With r2SCAN+D4, we obtain for VSe₂I₂ (100) (C2/m) a surface energy per unit area of 0.19 J/m².